Computed values

Crystal, Space group, Case, Method, Result, measured
Rh1 Ti2, Cmcm, -, DFT (r2SCAN), cell length a 3.112 Å; cell length b 13.36 Å; cell parameter along the c axis 4.390 Å, -
Ir1 Sc1 Ti1, Pnma, -, DFT (r2SCAN), cell length a 6.508 Å; cell length b 4.309 Å; cell parameter along the c axis 7.766 Å; ρ_calc 8.693 g/cc; mean nearest-neighbour distance 2.553 Å; minimum interatomic distance 2.473 Å, -
ordered Mg0.25Cd0.5Hg0.25S, I-42m, "bromine-on-sulfur substitution, 1 in 16", DFT (r2SCAN), cell length a 5.883 Å; cell parameter along the c axis 11.77 Å; average distance from the dopant site to its 4 nearest neighbors 2.871 Å; atomic volume change ΔΩ/Ω0 2.633 %, -
Ba2LaRh, P4/nmm, "Ca substituting for Ba (13-fold site), 1 in 16", DFT (r2SCAN), cell length a 4.155 Å; cell parameter along the c axis 19.84 Å; mean shortest interatomic distance from the doping site 2.842 Å; atomic volume change ΔΩ/Ω0 -1.298 %, -
As1 Co1 Hf1 Zr1, -, "film, in (100) orientation,, about 10 Å thick (on the ordered crystal's own axes)", DFT (PBEsol), cell length a 3.650 Å; cell length b 7.465 Å; mean nearest-neighbour distance 2.511 Å; thickness excluding van der Waals radii 8.633 Å, -
magnesium heptaboride, C2/m, "nitrogen-on-boron substitution (site 2 of 5), 1 in 56", DFT (r2SCAN), cell length a 10.00 Å; cell length b 10.56 Å; cell parameter along the c axis 5.889 Å; average distance from the dopant site to its 3 nearest neighbors 1.563 Å; atomic volume change ΔΩ/Ω0 -0.125 %, -
Ta1 Te8 V3, P-6m2, "selenium-on-tellurium substitution (site 4 of 4), 1 in 24", r2SCAN+D3(BJ), cell length a 3.645 Å; cell parameter along the c axis 26.91 Å; average distance from the dopant site to its 3 nearest neighbors 2.514 Å; atomic volume change ΔΩ/Ω0 -0.702 %, -
ordered Cd0.125Zn0.875S0.75Se0.25, Cm, -, DFT (r2SCAN), cell length a 26.38 Å; cell length b 3.892 Å; cell parameter along the c axis 6.774 Å, -
La1 P2 S7 Tl2, C2/m, "zinc-on-thallium substitution (3-fold site), 25% Zn", DFT (r2SCAN), cell length a 21.29 Å; cell length b 6.812 Å; cell parameter along the c axis 9.688 Å; average distance from the dopant site to its 3 nearest neighbors 2.233 Å; atomic volume change ΔΩ/Ω0 4.413 %, -
S2 Sn1 Zn1, -, "indium-on-zinc substitution in a sheet, 1 in 8", hybrid DFT (HSE06), cell length a 3.849 Å; cell length b 10.42 Å; thickness excluding van der Waals radii 3.340 Å; average distance from the dopant site to its 4 nearest neighbors 2.665 Å; relative change in area per atom 1.498 %, -
L12 FePd3, -, -, DFT (r2SCAN), cell length a 3.860 Å; ρ_calc 10.83 g/cc; mean nearest-neighbour distance 2.730 Å; minimum interatomic distance 2.730 Å, "a = 3.853 Å (AuCu3 type, partially ordered, 9% Pd on Fe sites, X-ray powder diffraction)"
YZr4Ru5, P4/mmm, -, DFT (r2SCAN), cell length a 3.281 Å; cell parameter along the c axis 16.52 Å; ρ_calc 8.956 g/cc; mean nearest-neighbour distance 2.809 Å; minimum interatomic distance 2.759 Å, -
Ga13 Mg3, Amm2, "aluminum-on-gallium substitution (site 3 of 7), 1 in 26", DFT (r2SCAN), cell length a 8.248 Å; cell length b 8.254 Å; cell parameter along the c axis 8.415 Å; average distance from the dopant site to its 12 nearest neighbors 2.920 Å; atomic volume change ΔΩ/Ω0 -0.377 %, -
Pt1 Ta2, I4/mcm, "niobium-on-tantalum substitution, 1 in 16", DFT (r2SCAN), cell length a 6.396 Å; cell parameter along the c axis 5.166 Å; average distance from the dopant site to its 15 nearest neighbors 3.115 Å; atomic volume change ΔΩ/Ω0 0.037 %, -
wurtzite cadmium telluride, -, "silicon-on-tellurium substitution, 1 in 18", DFT (r2SCAN), cell length a 4.591 Å; cell parameter along the c axis 7.615 Å; average distance from the dopant site to its 4 nearest neighbors 2.583 Å; atomic volume change ΔΩ/Ω0 -1.513 %, -
Br2 H12 Sr7, P-6, "sulfur-on-bromine substitution (15-fold site), 1 in 6", DFT (r2SCAN), cell length a 10.00 Å; cell parameter along the c axis 4.013 Å; average distance from the dopant site to its 15 nearest neighbors 3.257 Å; atomic volume change ΔΩ/Ω0 -0.623 %, -
Cr3 N6 Nb1 Ti2, P3m1, -, DFT (r2SCAN), cell length a 2.999 Å; cell parameter along the c axis 14.55 Å, -
Cl1 Gd1 O3 Se1, Pnma, "nitrogen-on-oxygen substitution (2-fold site), 1 in 12", DFT (PBEsol), cell length a 7.171 Å; cell length b 7.027 Å; cell parameter along the c axis 8.934 Å; mean shortest interatomic distance from the doping site 1.688 Å; atomic volume change ΔΩ/Ω0 0.198 %, -
Ge5 Se2 Sn2 Te5, Cm, -, DFT (r2SCAN), cell length a 7.805 Å; cell length b 4.204 Å; cell parameter along the c axis 24.31 Å, -
Cu3 Nb4, Cmmm, "iron-on-copper substitution, 1 in 12", DFT (r2SCAN), cell length a 4.952 Å; cell length b 8.545 Å; cell parameter along the c axis 5.008 Å; average distance from the dopant site to its 4 nearest neighbors 2.469 Å; atomic volume change ΔΩ/Ω0 -0.410 %, -
Al1 Hf2 Pt2 Sb1, I-42d, -, DFT (r2SCAN), cell length a 6.267 Å; cell parameter along the c axis 12.53 Å; ρ_calc 12.09 g/cc; mean nearest-neighbour distance 2.667 Å; minimum interatomic distance 2.643 Å, -
Ba2CuAuO4, P4/mmm, -, DFT (r2SCAN), cell length a 3.829 Å; cell parameter along the c axis 9.183 Å; ρ_calc 7.390 g/cc; mean nearest-neighbour distance 2.152 Å; mean Cu–neighbor distance (4 nearest neighbors) 1.914 Å, -
Mg5 Pd1 Zn2, Fmmm, -, DFT (r2SCAN), cell length a 9.862 Å; cell length b 9.862 Å; cell parameter along the c axis 12.22 Å, -
Ga5AlP4Sb2, Pmm2, -, DFT (r2SCAN), cell length a 4.015 Å; cell length b 12.05 Å; cell parameter along the c axis 5.680 Å, -
Bi2 Fe1 Sc3 Zr3, P-62m, "tungsten-on-zirconium substitution, 16.7% W", DFT (r2SCAN), cell length a 7.786 Å; cell parameter along the c axis 3.832 Å; atomic volume change ΔΩ/Ω0 -1.632 %, -
F6 Pb2 Sr1, Immm, -, hybrid DFT (HSE06), cell length a 4.177 Å; cell length b 5.907 Å; cell parameter along the c axis 12.52 Å, -
Ba1 Cu1 Mg1, P4/nmm, -, DFT (r2SCAN), cell length a 4.360 Å; cell parameter along the c axis 9.575 Å, -
hexagonal InGaO3, P6_3/mmc, "aluminum-on-gallium substitution, 12.5% Al", hybrid DFT (HSE06), cell length a 3.308 Å; cell parameter along the c axis 12.02 Å; average distance from the dopant site to its 5 nearest neighbors 1.878 Å; atomic volume change ΔΩ/Ω0 -0.725 %, -
A15 Mo3Sn, Pm-3n, "chromium-on-molybdenum substitution, 1 in 24", DFT (r2SCAN), cell length a 5.082 Å; average distance from the dopant site to its 14 nearest neighbors 2.937 Å; atomic volume change ΔΩ/Ω0 -0.671 %, -
copper aluminate, I4_1/amd, "germanium-on-aluminum substitution, 1 in 8", DFT (PBEsol), cell length a 5.737 Å; cell parameter along the c axis 8.110 Å; average distance from the dopant site to its 6 nearest neighbors 1.913 Å; atomic volume change ΔΩ/Ω0 1.241 %, -
Mg2Cd2ZnS5, Imm2, "Te substituting for S (site 5 of 5), 1 in 15", DFT (r2SCAN), cell length a 4.049 Å; cell length b 4.057 Å; cell parameter along the c axis 28.77 Å; average distance from the dopant site to its 4 nearest neighbors 2.741 Å; atomic volume change ΔΩ/Ω0 2.523 %, -
Sc3 Zr1, P-6m2, "sodium-on-zirconium substitution, 1 in 9", DFT (r2SCAN), cell length a 3.311 Å; cell parameter along the c axis 10.35 Å; average distance from the dopant site to its 12 nearest neighbors 3.309 Å; atomic volume change ΔΩ/Ω0 0.449 %, -